Calculated properties

adsorbate-free TiC(100) paired with non-crystalline HfO₂ bearing 6.7 OH per square nanometre, initial uptake of MoO2Cl2 after the inhibitor butanethiol (100 Pa; a layer with a one-molecule gap in each cell wherever it stays), precursor at 10 Pa by transition-state theory on r2SCAN+rVV10 (no better than guessing on published processes) (remark: this method missed its lab check on sticking probabilities; first steps on ideal surfaces, not a film's selectivity; one patch of a glass that a learned potential made; this approach missed its lab check on selectivity) -> log10 of the uptake rate on TiC(100) over that on HfO₂ at 250 °C 0.0